r2SCAN with HSE06 band edges + a hydrogenic model with r2SCAN's band mass run on GaInZnO4 in R3m, rhombohedral, Ta incorporated on the Ga sublattice (Ta_Ga), growth conditions chosen to minimise the dopant's formation energy, chemical potentials of -3.48 eV (Ta) and -0.8 eV (Ga) referenced to the elements (remark: not checked against measurements) finished: defect formation energy of the +1 charge state for EF at the valence band edge = -1.29 eV, defect formation energy of the 0 charge state for EF at the valence band edge = 1.71 eV
r2SCAN+rVV10 run on amorphous Y2Si2O7 network, reaction Y-O + HF → Y-F + H-O of one molecule with one Y-O bond, at one 2.19 Å bond picked as typical, with the attacked Y bonded to 7 O, and the leaving O to 1 Si and 2 Y at angles of 97° and 123° to the bond, in the product (remark: a learned potential made the glass; other bonds change too; the molecule falls apart with no barrier; the attacked bond doesn't fully break) finished: Y–O distance (attacked atom to leaving atom) = 2.35 Å, d(Y–F) between the attacked atom and the F from the molecule = 2.15 Å, F–H distance (F from the molecule, H the transferred atom) = 1.86 Å, distance between the leaving O and the transferred H = 0.97 Å
CCSD(T) with measured sublimation enthalpies run on reaction of MoCl4 gas with 4 Al(CH3)3 gas to form solid molybdenum, 4 Al(CH3)2Cl(g) and 2 C2H6(g) finished: ΔH_298K for the reaction = -6.50 eV
RPBE//rev-vdW-DF2 run on the reaction Ru(hfac)2(CO)2* + H* → Ru(hfac)(CO)2* + Hhfac* on Ru(0001), Hhfac: hexafluoroacetylacetone (enol), hfac: hexafluoroacetylacetonate (remark: only an estimate, as no saddle converged) finished: activation barrier with respect to the separately adsorbed reactants = 1.12 eV
ωB97X-D3(BJ) run on gas-phase abstraction Ir(EtCp)(cod) + CH3 → Ir(cyclo[C(CHCH3)CHCHCHCH])(cod) + CH4, cod: 1,5-cyclooctadiene finished: length of the reacting C–H bond in the first reactant = 1.10 Å, Mayer bond order of the reacting C-H bond in the first reactant = 0.93, Ir partial charge in the first reactant (Hirshfeld scheme) = 0.19 e, q_Hirshfeld(C) at the reaction site in the first reactant = -0.07 e
r2SCAN+rVV10 run on zinc blende GaN with Ti on 12.5% of the cation sites and compensating vacancies on 4.17% of the cation sites, stress-free, one quasi-random Ga40Ti6N48 cell finished: mean qB(Ga) = 1.65 e, mean qB(Ti) = 2.03 e, mean qB(N) = -1.63 e
DFT-HSE06 run on 2H-MoS2 in P63/mmc, Bi on S's site (remark: spin-orbit coupling matters here, and is left out; not checked against measurements) finished: (0/−) acceptor level above the valence band = 0.21 eV, (0/−) acceptor level below the conduction band = 1.24 eV
r2SCAN on r2SCAN+rVV10 geometries run on a-SiO2 with OH coverage of 4.1 nm⁻², surface O atom (bonded to Si; accepting an H bond from N, accepting an H bond from O; 0.1 Å below the adsorbate-free surface's top heavy atom) beside reacted tBuNH2 (turned into C4H12N (with H from the slab, with no bond to the surface)), coverage = 0.69/nm2 (remark: one small patch, and a learned potential made the glass; the surface is metastable, as it has a lower form; other products may be lower) finished: ground-state q_Bader(O) = -1.51 e, final-state partial charge on O from Bader analysis, including the charge of the core hole = -0.83 e
DFT-r2SCAN run on NiAl in Pm-3m, under a constant hydrostatic pressure of 4 GPa, in tension along [111], other stresses relaxed, stress and strain counted from the hydrostatic state finished: effective elastic modulus of the slowest sound wave at tensile strain ε = 12.5% = 19.2 GPa
harmonic transition-state theory on r2SCAN+rVV10//rev-vdW-DF2 run on SiH3OC(CF3)(CHC(CF3)(O))* → SiH2OC(CF3)(CHC(CF3)(O))* + H* on Ir(211) (remark: the same calculation in rev-vdW-DF2 missed its lab check on barriers; it probably has a faster way to split; the saddle is mainly another motion than the bond's breaking) finished: log10(kf/s⁻¹) at 200 °C = 12.0, log10(kf/s⁻¹) at 300 °C = 12.1, log10(kf/s⁻¹) at 400 °C = 12.1, log₁₀ of the surface reaction probability per collision from the gas phase at 300 °C = 0.0
DFT-HSE06 run on AlN, complex formed by B incorporated on the Al sublattice and C incorporated on the N sublattice (B_Al–C_N), ground-state configuration in each charge state (remark: not checked against measurements) finished: ΔEf (q = 0) at a hydrostatic volume change ΔV/V0 = -1.5% = -132 meV, ΔEf (q = 0) at a hydrostatic volume change ΔV/V0 = +1.5% = 126 meV, E_form(ε_biax = +2%) − E_form(ε_biax = 0), (001) plane, q = 0 = 156 meV, strain-induced shift in formation energy for the lowest-energy defect orientation, uniaxial stress along [100], -1% strain, q = 0 = -42 meV, strain-induced shift in formation energy for the lowest-energy defect orientation, uniaxial stress along [100], +1% strain, q = 0 = 23 meV
DFT-HSE06 run on Si, complex formed by a substitutional Ge impurity and a N interstitial defect (Ge_Si–N_i), charge 0, spin 1/2, about Cs symmetry, nucleus: Si with 1 N at 1.77 Å and 4 Si at 2.33 to 2.66 Å, 2.66 Å from the atom with the most spin (remark: rough, as it's sensitive to the k-mesh; the isotropic part lacks core polarization) finished: ²⁹Si principal hyperfine coupling constant (smallest in magnitude) = -15.5 MHz, median-magnitude eigenvalue of A(²⁹Si) = -17.5 MHz, ²⁹Si A-tensor eigenvalue of greatest magnitude = -21.7 MHz
harmonic transition-state theory on rev-vdW-DF2 run on bond scission in CH3CC* to give CH3C* and a carbon adatom on the Al-terminated (110) facet of γ-TiAl (remark: this method missed its lab check on barriers) finished: log10(kf/s⁻¹) at 200 °C = 0.8, log10(kf/s⁻¹) at 300 °C = 2.9, log10(kf/s⁻¹) at 400 °C = 4.5, log10(k_rev/s⁻¹) at 300 °C, per site at unit coverages = 2.7
ωB97M-V//ωB97X-D3(BJ) run on gaseous PCl3, name: phosphorus trichloride finished: Cl 3p character of the orbital vacated on vertical ionization = 54 %, P 3p character of the orbital vacated on vertical ionization = 27 %, P 3s character of the orbital vacated on vertical ionization = 18 %, rms radius of the hole orbital for vertical ionization = 1.9 Å
r2SCAN+rVV10 run on bulk solid phase of ZnCl2 in Pna21, etch reaction ZnCl2(s) + Hacac(g) → ZnCl(acac)(g) + HCl(g) finished: overall reaction energy, normalized per atom removed = 1.68 eV
LC-ωPBE-D3(BJ)/SMD//B3LYP-D4 run on oxidation of the Si–Ge bond in the SiGe cluster model SiH(GeH3)(SiH3)-GeH3 by H2O2 in aqueous solution, microsolvated by 3 additional H2O, c(etchant) = 1 mol/L, oxidation in multiple steps (remark: this method missed its lab check; ωB97M-V's barriers for Ge and SiGe are far above those from measured etch rates) finished: effective activation Gibbs energy at 25 °C (maximum rise above the lowest preceding minimum, reactants included) = 158.2 kJ/mol, common logarithm of the transition-state theory (TST) rate per bond per second in 1 molar etchant at 25 °C = -14.9
transition-state theory on r2SCAN+rVV10 run on amorphous Al2O3 with 7.2×10¹⁴ OH/cm², MoCl5 adsorbed on a full inhibitor layer of benzotriazole (bound by benzotriazole + OH* → C6H4N3* + H2O; 3.6 per nm²), less one molecule per cell,, in-plane cell area 1.11 nm² (remark: not checked against measurements; one patch of a glass that a learned potential made; the slab has a lower form; with estimated vibrations) finished: Arrhenius Ea for molecular desorption at 400 °C = 1.50 eV, log10(ν_des / s⁻¹) for desorption of the intact molecule at 400 °C = 18.8, log10(k_des/s⁻¹) for molecular desorption at 250 °C = 4.3, log10(k_des/s⁻¹) for molecular desorption at 400 °C = 7.6, log10(k_des/s⁻¹) for molecular desorption at 550 °C = 9.6
r2SCAN on r2SCAN+rVV10 geometries run on t-HfO2 (001) slab in vacuum (P42/nmc, 4 cation layers), lattice allowed to relax in the film plane, areas evaluated as cut, nothing adsorbed, axes of the 3.6 × 3.6 × 5.2 Å cell (remark: not checked against measurements; the film left that phase as it relaxed, and what it became depends on the search) finished: slab energy in excess of the bulk crystal divided by the total area of both surfaces = 0.931 J m⁻², ΔE vs. bulk monoclinic (P21/c) = 516.6 meV per cation, abs. face-to-face vacuum-level offset = 0.00 eV
DFT-r2SCAN run on a-In–Ga–Zn–O with cation ratio In:Ga:Zn = 3:2:1, O atom (bonded to 3 In and 1 Ga; 3.03 Å from the defect) at interstitial H (charge -1; as a hydroxyl; nearest metals Ga at 2.4 Å, Zn at 2.6 Å, In at 2.7 Å, Ga at 2.8 Å and In at 2.9 Å) (remark: such values missed their lab check; a learned potential made the glass; it may ionize in a larger cell; metals trap two of the electrons, and in HSE06 such forms are almost never as stable as charge +1) finished: ¹⁷O NMR quadrupolar coupling parameter C_Q = -2.11 MHz, EFG asymmetry parameter η = 0.49
optB86b-vdW run on parallel bilayer InSe with AbbA BccB stacking, strain: +2% biaxial, stacking order: bottom → top, anions: uppercase (remark: not checked against measurements; sensitive to the choice of valence shells) finished: distance from the top atomic plane of the lower layer to the bottom atomic plane of the upper layer = 2.970 Å
PBE0-D3(BJ)//ωB97X-D3(BJ) run on electron-impact cracking of CoFCl gas to CoCl⁺ + F + 2e⁻ (remark: not checked against measurements) finished: thermodynamic energy threshold E_thr at 0 K = 13.61 eV
r2SCAN molecular dynamics run on bare W(110) slab, one impact of a neutral 25 eV H atom, incidence: normal, aim offset: 0.1 Å from the highest W, impact parameters: 0.10 Å (W, top) and 1.48 Å (W, 2.1 Å below top), slab: 0 K, depth origin: highest host atom (negative = above) (remark: one trajectory, not a mean; leaves out the loss to the electrons, which may be larger) finished: distance between the projectile and the closest atom at time 0.1 fs = 2.86 Å, distance between the projectile and the closest atom at time 1 fs = 2.23 Å, distance between the projectile and the closest atom at time 1.9 fs = 1.60 Å, distance between the projectile and the closest atom at time 2.8 fs = 0.98 Å, distance between the projectile and the closest atom at time 3.4 fs = 0.81 Å, distance between the projectile and the closest atom at time 4.4 fs = 1.23 Å
ωB97M-V/SMD//B3LYP-D4 run on third intermediate in the aqueous cleavage of the Si-O bond of Si(OH)F2-OSiH3 (a cluster model of SiO2) by F⁻, 6 further explicit waters, etchant at 1 mol/L, associative path; at this point: adduct finished: Wiberg bond index (WBI) for the Si-O bond to the departing group = 0.48, central Si atomic charge (IAO) = 1.91 e, IAO atomic charge on the departing O atom = -0.98 e
transition-state theory on r2SCAN+rVV10 run on hydrogenated amorphous silicon nitride (SiN:H) with 20% H (modelled as Si44N62H26), reaction Si-N + HF → Si-F + H-N of one molecule with one Si-N bond, at one 1.76 Å bond picked as typical, with the attacked Si bonded to 4 N, and the leaving N to 1 H and 2 Si at angles of 103° and 121° to the bond (remark: not checked against measurements; the glass is a bond-switching model; the attacked bond doesn't fully break; no tunnelling or back reaction) finished: log10(A/s⁻¹) at 900 °C (ZPE term included in A) = 12.6
ωB97X-D3(BJ) run on WCl6 + AlH(CH3)2 → WHCl5 + Al(CH3)2Cl ligand-exchange transition state in the gas phase, singlet reaction channel finished: imaginary frequency magnitude = 141 cm^-1, Hirshfeld partial charge summed over the first reactant's atoms = 0.25 e
r2SCAN+rVV10 run on a free-standing (111) film of 5 cation layers cut from polar orthorhombic (Pca21) ZrO2, polar axis c, at -3% biaxial strain, bare, faces named by its polarization as cut (remark: not checked against measurements; the film left that phase as it relaxed, and what it became depends on the search) finished: mean cation q_Bader (cation layer 1 from the +P face) = 2.68 e, mean cation q_Bader (cation layer 2 from the +P face) = 2.69 e, mean cation q_Bader (cation layer 3 from the +P face) = 2.69 e, mean cation q_Bader (cation layer 4 from the +P face) = 2.69 e, mean cation q_Bader (cation layer 5 from the +P face) = 2.68 e
DFT-HSE06 run on 4H-SiC, complex formed by Cl incorporated on the C sublattice and an O interstitial defect (Cl_C–O_i), ground-state configuration in each charge state (remark: not checked against measurements) finished: lowest eigenvalue of the elastic dipole tensor in charge state +1, with the Fermi level at the VBM (positive for lattice expansion) = 18.6 eV, median eigenvalue of Pij for q = +1 and EF = Ev (positive = lattice expansion) = 26.2 eV, largest elastic dipole eigenvalue at charge +1, Fermi energy at the valence-band maximum (positive if the lattice expands) = 34.7 eV
DFT-HSE06 run on wurtzite Al0.83Sc0.17N with Lu on 12.5% of the cation sites, stress-free, one quasi-random Al34Sc8Lu6N48 cell, single domain (remark: not checked against measurements) finished: elastic stiffness C11 = 305 GPa, elastic stiffness C12 = 147 GPa, elastic stiffness C13 = 129 GPa, elastic stiffness C33 = 227 GPa, elastic stiffness C44 = 102 GPa
DFT-PBEsol run on rutile TiO2 with 2 Ti replaced by Y and 1 oxygen vacancy in a supercell of 8 formula units, Imm2 symmetry, lowest in energy of the configurations tested, relaxed at zero stress, axes as in ideal rutile (a ≤ b) (remark: the same calculation in PBEsol on the r2SCAN+rVV10 structure missed its lab check) finished: ion-clamped dielectric constant in the a direction = 5.31, ε∞ (E ∥ b) = 5.31, optical permittivity ε∞ along c = 5.90
rev-vdW-DF2 run on bare Cu2O(111) surface, ordered monolayer of the amine C18H39N (R-NH2 → RNH2*, R = octadecyl), molecular coverage 4.84 nm⁻², 3 per periodic cell (remark: this kind of calculation missed its lab check; such changes were mostly too negative; a non-stoichiometric surface may be more stable; not every molecule is bonded to the surface; includes a rearrangement of the surface) finished: work function shift relative to the uncoated surface, from the vacuum potential step in the absence of band bending = -2.55 eV
LAK on r2SCAN geometries run on a-In–Ga–Zn–O with cation ratio In:Ga:Zn = 1:3:6, Zn atom (bonded to 3 O; to 4 O without the defect; 2.01 Å from the defect) at an O vacancy (charge 0; the missing O was bonded to 1 Ga and 3 Zn; nearest metals Zn at 1.4 Å, Zn at 1.6 Å, Zn at 2.0 Å, Ga at 2.5 Å and Zn at 2.9 Å) (remark: such values missed their lab check; a learned potential made the glass) finished: electric quadrupole interaction constant C_Q(⁶⁷Zn) = -10.7 MHz
r2SCAN+rVV10 run on amorphous SiOCN (hydrogen content 11 at.%, cell composition Si40O40N18C10H14), reaction Si-N + H2O → Si-OH + H-N of one molecule with one Si-N bond, one representative scissile bond of 1.72 Å making angles of 122° and 127° at N, first shells: 2 O and 2 N around the attacked Si, 3 Si around the leaving N (remark: this method missed its lab check on reaction energies; the glass is a bond-switching model; the attacked bond doesn't fully break) finished: reaction free energy (25 °C, 1 bar of each gas) = 1.57 eV, reaction free energy (400 °C, 1 bar of each gas) = 2.19 eV, reaction free energy (900 °C, 1 bar of each gas) = 2.98 eV